compound, system, theory, remark, result
F-43m InAs with [Be_In] = 1.1×10²¹ cm⁻³ (6.25% of In sites), "periodic array of neutral dopants, at the undoped r2SCAN+rVV10 lattice, no spin-orbit coupling", r²SCAN, the same calculation in HSE06 missed its lab check, "calculated hole-induced band gap change in the pristine host (jellium model, equal carrier density) 0.021 eV; increase in the optical gap ΔE_g,opt (undoped host, equal hole density in jellium) 0.573 eV; Drude effective mass of the pure host with as many valence-band holes on a homogeneous negative background 0.504 m_e; unscreened plasma energy of the pristine host with as many holes and a uniform compensating background charge 1.74 eV"
4H-SiC (space group P6₃mc) in which P replaces 2.78% of the Si atoms (1.3×10²¹ cm⁻³), "periodic array of neutral dopants, site beside 4 C (quasi-cubic), at the undoped r2SCAN lattice, site symmetry 3m, no spin-orbit coupling", HSE06 on r2SCAN geometries, "this method missed its lab check; another form is close in energy, and other methods may prefer it", calculated E_g(charged) − E_g(neutral) for the undoped host with as many extra electrons in jellium -0.046 eV; conductivity effective mass of the undoped host with an equal electron concentration in jellium 0.427 m_e; bare plasma energy of the jellium-doped host at the same electron density 2.08 eV
InGaZnO₄ in the R3m structure with 25% Hf occupancy of the Ga positions (dopant density 3.1×10²¹ cm⁻³), "crystal with Ga and Zn in separate layers, periodic array of neutral dopants, at the undoped r2SCAN lattice, no spin-orbit coupling", TASK on r2SCAN geometries, the same calculation in HSE06 missed its lab check, "calculated E_g(charged) − E_g(neutral) for the undoped host with as many extra electrons in jellium -0.074 eV; optical band gap widening (undoped host, same electron concentration, jellium background) 1.866 eV; conductivity effective mass of the undoped host with an equal electron concentration in jellium 0.649 m_e; bare plasma energy of the jellium-doped host at the same electron density 2.55 eV"
InGaZnO4 (R3m) with Zr on 25% of the In sites (3.1×10²¹ cm⁻³), "crystal with Ga and Zn in separate layers, periodic array of neutral dopants, at the undoped r2SCAN lattice, no spin-orbit coupling", LAK on r2SCAN geometries, the same calculation in HSE06 missed its lab check, "calculated E_g(charged) − E_g(neutral) for the undoped host with as many extra electrons in jellium 0.034 eV; optical band gap widening (undoped host, same electron concentration, jellium background) 2.003 eV; conductivity effective mass of the undoped host with an equal electron concentration in jellium 0.644 m_e; bare plasma energy of the jellium-doped host at the same electron density 2.56 eV"
"substitutional Ge_(1−x)Ga_x (Fd-3m, x = 3.12%, [Ga] = 1.4×10²¹ cm⁻³)", "periodic array of neutral dopants, at the undoped r2SCAN lattice, no spin-orbit coupling, conduction band edge taken at L", LAK on r2SCAN geometries, the same calculation in HSE06 missed its lab check, "calculated hole-induced band gap change in the pristine host (jellium model, equal carrier density) 0.007 eV; increase in the optical gap ΔE_g,opt (undoped host, equal hole density in jellium) 0.881 eV; Drude effective mass of the pure host with as many valence-band holes on a homogeneous negative background 0.329 m_e; unscreened plasma energy of the pristine host with as many holes and a uniform compensating background charge 2.39 eV"
"Ga-site-doped InGaZnO₄ (R3m, Ta/(Ta + Ga) = 6.25 at.%, N_Ta = 7.7×10²⁰ cm⁻³)", "crystal with Ga and Zn in separate layers, periodic array of neutral dopants, at the undoped r2SCAN lattice, no spin-orbit coupling", LAK on r2SCAN geometries, the same calculation in HSE06 missed its lab check, "calculated E_g(charged) − E_g(neutral) for the undoped host with as many extra electrons in jellium 0.020 eV; optical band gap widening (undoped host, same electron concentration, jellium background) 1.433 eV; conductivity effective mass of the undoped host with an equal electron concentration in jellium 0.496 m_e; bare plasma energy of the jellium-doped host at the same electron density 2.06 eV"
P6₃mc phase of ZnO with 2.08% of its zinc atoms replaced by indium (8.8×10²⁰ cm⁻³), "periodic array of neutral dopants, at the undoped r2SCAN lattice, no spin-orbit coupling", LAK on r2SCAN geometries, the same calculation in HSE06 missed its lab check, "calculated E_g(charged) − E_g(neutral) for the undoped host with as many extra electrons in jellium -0.006 eV; optical band gap widening (undoped host, same electron concentration, jellium background) 1.136 eV; conductivity effective mass of the undoped host with an equal electron concentration in jellium 0.438 m_e; bare plasma energy of the jellium-doped host at the same electron density 1.67 eV"
β-Ga₂O₃:F (C2/m) with [F] = 1.6×10²¹ cm⁻³ (2.78% of the O sites), "periodic array of neutral dopants, site beside 3 Ga (1 of them tetrahedral), at the undoped r2SCAN lattice, site symmetry m, no spin-orbit coupling", HSE06 on r2SCAN geometries, "this method missed its lab check; another form is close in energy, and other methods may prefer it", "calculated E_g(charged) − E_g(neutral) for the undoped host with as many extra electrons in jellium -0.168 eV; optical band gap widening (undoped host, same electron concentration, jellium background) 1.290 eV; conductivity effective mass of the undoped host with an equal electron concentration in jellium 0.450 m_e; bare plasma energy of the jellium-doped host at the same electron density 2.20 eV"